Simulation summary

Compound  Symmetry  Case  Functional  Remark  Result
AlB2-type TaB2  P6/mmm  -  r²SCAN  -  elastic constant C13 208.6 GPa; elastic constant C33 465.9 GPa; elastic constant C44 215.7 GPa; Poisson's ratio (Hill average) 0.235; longitudinal speed of sound in a polycrystal 6.919 km/s; transverse speed of sound in a polycrystal 4.072 km/s
Be4ZnTe5  I-4m2, #119  -  PBEsol  -  elastic constant C13 41.07 GPa; elastic constant C33 93.58 GPa; elastic constant C44 44.88 GPa; median energy of the optical transitions 4.984 eV; Poisson's ratio (Hill average) 0.243; longitudinal speed of sound in a polycrystal 4.487 km/s
RbAlAsH  P63mc, #186  using the RbAlPH cell parameters  PBEsol  -  elastic constant C13 26.26 GPa; elastic constant C33 62.88 GPa; elastic constant C44 26.91 GPa; Poisson's ratio (Hill average) 0.273; longitudinal speed of sound in a polycrystal 4.721 km/s; transverse speed of sound in a polycrystal 2.636 km/s
Pt4Ni4Ga  I4/mmm, #139  -  r²SCAN  -  elastic constant C13 181.4 GPa; elastic constant C33 314.1 GPa; elastic constant C44 122.1 GPa; largest spin moment on one atom 0.782 μB; Poisson's ratio (Hill average) 0.322; longitudinal speed of sound in a polycrystal 4.773 km/s
BaCaPb  P4/nmm, #129  -  HISS  -  elastic constant C13 18.63 GPa; elastic constant C33 45.55 GPa; elastic constant C44 15.03 GPa; Poisson's ratio (Hill average) 0.234; longitudinal speed of sound in a polycrystal 3.053 km/s; transverse speed of sound in a polycrystal 1.799 km/s
MgMn2B2  I4/mmm, #139  -  HSE06  doubtful: it relaxed to a cell whose proportions differ from the given one's by over 8%  elastic constant C13 15.89 GPa; elastic constant C33 182.3 GPa; elastic constant C44 56.70 GPa; largest spin moment on one atom 3.845 μB; Poisson's ratio (Hill average) 0.205
Nb2Ge  I4/mmm, #139  -  r²SCAN  -  elastic constant C13 110.0 GPa; elastic constant C33 368.6 GPa; elastic constant C44 77.65 GPa; Poisson's ratio (Hill average) 0.287; longitudinal speed of sound in a polycrystal 5.979 km/s; transverse speed of sound in a polycrystal 3.268 km/s
MgAg2TiSe4  I-4, #82  -  PBEsol  -  elastic constant C13 50.49 GPa; elastic constant C33 63.08 GPa; elastic constant C44 11.20 GPa; Poisson's ratio (Hill average) 0.417; longitudinal speed of sound in a polycrystal 3.712 km/s; transverse speed of sound in a polycrystal 1.402 km/s
SrLaPSe  R3m, #160  -  PBEsol  -  elastic constant C13 39.02 GPa; elastic constant C33 89.73 GPa; elastic constant C44 43.53 GPa; Poisson's ratio (Hill average) 0.244; longitudinal speed of sound in a polycrystal 4.628 km/s; transverse speed of sound in a polycrystal 2.693 km/s
Au3NbSeTe3  R3m, #160  -  PBEsol  -  elastic constant C13 21.92 GPa; elastic constant C33 57.54 GPa; elastic constant C44 20.49 GPa; Poisson's ratio (Hill average) 0.266; longitudinal speed of sound in a polycrystal 2.657 km/s; transverse speed of sound in a polycrystal 1.501 km/s
CrNiCo4Al2  R-3m, #166  -  PBEsol  -  elastic constant C13 98.24 GPa; elastic constant C33 423.1 GPa; elastic constant C44 68.79 GPa; largest spin moment on one atom 1.355 μB; Poisson's ratio (Hill average) 0.337; longitudinal speed of sound in a polycrystal 6.400 km/s
LaNi2TaO6  R3  -  PBEsol  -  elastic constant C13 103.0 GPa; elastic constant C33 179.8 GPa; elastic constant C44 56.64 GPa; largest spin moment on one atom 1.315 μB; Poisson's ratio (Hill average) 0.333; longitudinal speed of sound in a polycrystal 5.263 km/s
Ta5Fe  P4/mmm, #123  -  PBEsol  -  elastic constant C13 168.5 GPa; elastic constant C33 297.7 GPa; elastic constant C44 72.95 GPa; largest spin moment on one atom 0.806 μB; Poisson's ratio (Hill average) 0.356; longitudinal speed of sound in a polycrystal 4.367 km/s
MnPd3Ni4  I4/mmm, #139  -  PBEsol  -  elastic constant C13 163.8 GPa; elastic constant C33 264.0 GPa; elastic constant C44 121.9 GPa; largest spin moment on one atom 3.458 μB; Poisson's ratio (Hill average) 0.307; longitudinal speed of sound in a polycrystal 5.545 km/s
InAlO3  R3c  -  PBEsol  -  elastic constant C13 92.27 GPa; elastic constant C33 252.3 GPa; elastic constant C44 92.93 GPa; Poisson's ratio (Hill average) 0.264; longitudinal speed of sound in a polycrystal 7.155 km/s; transverse speed of sound in a polycrystal 4.050 km/s
LiVC2O6  R-3, #148  -  PBEsol  -  elastic constant C13 33.12 GPa; elastic constant C33 104.6 GPa; elastic constant C44 26.66 GPa; largest spin moment on one atom 1.625 μB; Poisson's ratio (Hill average) 0.260; longitudinal speed of sound in a polycrystal 6.435 km/s